[HSE] Al2In2AsSb3 [P1], neutral antisite As on the Sb sublattice (next to 3 Al and 1 In), pure-element reservoirs, 32-atom supercell: formation enthalpy = -0.42 eV
[r²SCAN] Al9Co2Y3 [Immm], neutral Al monovacancy (10-fold site), pure-element reservoirs, 28-atom supercell: formation enthalpy = 1.97 eV